When Al2 La1 O6 Y1 (space group P4/mmm, #123) (1 + 1 superlattice) is calculated with GW (G0W0 from HSE06), the R at 589 nm is 10.81 %, the refractive index at a wavelength of 589 nm is 1.980 and the k at 589 nm is 0.000.
We ran rev-vdW-DF2 on AgAuO2 (space group P21/m) (2 + 2 superlattice) and found that its R at 589 nm is 37.28 %, its refractive index at a wavelength of 589 nm is 2.564, its k at 589 nm is 1.911, its refractive index at a wavelength of 193 nm is 1.585 and its k at 193 nm is 1.291.
When yttrium diselenide (YSe2) (space group Immm, #71) is calculated with revTPSS (remark: doubtful), the R at 589 nm is 21.32 %, the refractive index at a wavelength of 589 nm is 2.554 and the k at 589 nm is 0.593.
We ran SCAN on NiPtZn6 (space group P4/mmm) (1 + 1 superlattice) and found that its R at 589 nm is 59.22 %, its refractive index at a wavelength of 589 nm is 3.229, its k at 589 nm is 3.713, its refractive index at a wavelength of 193 nm is 0.996 and its k at 193 nm is 2.074.
When Cu3Ni3Sn2 (space group P-6m2) (1 + 1 superlattice) is calculated with GGA-PBEsol, the R at 589 nm is 53.58 %, the refractive index at a wavelength of 589 nm is 2.539, the refractive index at a wavelength of 193 nm is 1.496 and the k at 193 nm is 2.139.
We ran GGA-PBEsol on Al1 Au2 Ba1 Ga1 (space group P21/m, #11) (2 + 2 superlattice) and found that its R at 589 nm is 68.83 %, its k at 589 nm is 4.008, its refractive index at a wavelength of 193 nm is 0.970 and its k at 193 nm is 1.742.
We ran GGA-PBEsol on Zr3Sn (space group P63/mmc) and found that its R at 589 nm is 54.60 %, its refractive index at a wavelength of 589 nm is 3.039, its refractive index at a wavelength of 193 nm is 1.398 and its k at 193 nm is 2.563.
We ran r2SCAN+rVV10 on Al4 As1 N2 P1 (space group Amm2, #38) and found that its R at 589 nm is 20.77 %, its refractive index at a wavelength of 589 nm is 2.653, its k at 589 nm is 0.222, its refractive index at a wavelength of 193 nm is 2.688 and its k at 193 nm is 2.235.
When Pb1 Pd1 Pt1 Yb1 (space group P4/mmm, #123) (2 + 2 superlattice) is calculated with GGA-PBEsol, the R at 589 nm is 65.31 %, the refractive index at a wavelength of 589 nm is 2.092, the k at 589 nm is 3.816, the refractive index at a wavelength of 193 nm is 1.263 and the k at 193 nm is 1.772.
When Hg1 Se1 Sn1 (space group Cmme, #67) is calculated with r2SCAN-L, the R at 589 nm is 55.09 %, the refractive index at a wavelength of 589 nm is 4.525, the k at 589 nm is 3.126, the refractive index at a wavelength of 193 nm is 0.910 and the k at 193 nm is 1.560.
When rutile titanium dioxide (space group P42/mnm, #136) is calculated with HSE06+BSE, the R at 589 nm is 21.67 % and the refractive index at a wavelength of 589 nm is 2.742. In the lab, it shows a refractive index of 2.9 (rutile, larger of the two principal indices).
We ran GGA-PBEsol on Ga1 Hf4 Sn1 (space group Pbcm, #57) (2 + 2 superlattice) and found that its R at 589 nm is 43.51 %, its refractive index at a wavelength of 589 nm is 3.374, its k at 589 nm is 2.181, its refractive index at a wavelength of 193 nm is 2.075 and its k at 193 nm is 2.710.
When Ir1 Pb1 Sn1 (space group P4/nmm, #129) (1 + 1 superlattice) is calculated with mBEEF, the R at 589 nm is 57.59 %, the refractive index at a wavelength of 589 nm is 2.802, the k at 589 nm is 3.460, the refractive index at a wavelength of 193 nm is 1.370 and the k at 193 nm is 2.403.
When Mn1 Ni1 S1 Se1 (space group Pmm2, #25) (1 + 1 superlattice) is calculated with DFT-LDA, the R at 589 nm is 41.50 %, the refractive index at a wavelength of 589 nm is 2.615, the k at 589 nm is 2.193, the refractive index at a wavelength of 193 nm is 1.599 and the k at 193 nm is 1.444.
When Ag5 Pd5 Sn2 (space group Pmmm, #47) (1 + 1 superlattice) is calculated with LAK, the R at 589 nm is 63.53 %, the k at 589 nm is 3.493, the refractive index at a wavelength of 193 nm is 1.151 and the k at 193 nm is 1.486.
When Au1 Ge1 Si1 Ti1 (space group P4/nmm, #129) is calculated with r²SCAN, the R at 589 nm is 60.87 %, the refractive index at a wavelength of 193 nm is 1.336 and the k at 193 nm is 2.365.
We ran r²SCAN on Cr4 Nb1 V1 (space group Pmma, #51) (2 + 2 superlattice) and found that its R at 589 nm is 66.06 %, its refractive index at a wavelength of 589 nm is 4.960, its k at 589 nm is 4.789, its refractive index at a wavelength of 193 nm is 0.939 and its k at 193 nm is 2.674.
When ordered Cr4In0.5Ga0.5 (space group P4/m, #83) (1 + 1 superlattice) is calculated with r²SCAN (remark: not the ground state; doubtful), the R at 589 nm is 60.67 %, the refractive index at a wavelength of 589 nm is 4.936, the refractive index at a wavelength of 193 nm is 1.545 and the k at 193 nm is 2.110.
When Ag2 Ba1 (space group P6/mmm, #191) is calculated with MS2, the R at 589 nm is 61.75 %, the refractive index at a wavelength of 589 nm is 1.602, the k at 589 nm is 3.159, the refractive index at a wavelength of 193 nm is 0.951 and the k at 193 nm is 1.289.
We ran HSE on C3 N6 Sc2 (space group C2/m, #12) and found that its R at 589 nm is 16.32 %, its refractive index at a wavelength of 589 nm is 2.355, its k at 589 nm is 0.000, its refractive index at a wavelength of 193 nm is 2.222 and its k at 193 nm is 1.558.
We ran GGA-PBEsol on ordered Zr0.5Ti0.5Te (space group P-6m2, #187) (4 + 4 superlattice) and found that its R at 589 nm is 45.57 %, its refractive index at a wavelength of 589 nm is 3.569, its k at 589 nm is 2.313, its refractive index at a wavelength of 193 nm is 1.790 and its k at 193 nm is 2.376.
When Th2CuAgAsPO2 (space group Pmm2) (1 + 1 superlattice) is calculated with r²SCAN, the R at 589 nm is 43.36 %, the refractive index at a wavelength of 589 nm is 4.580, the k at 589 nm is 1.099, the refractive index at a wavelength of 193 nm is 2.099 and the k at 193 nm is 1.629.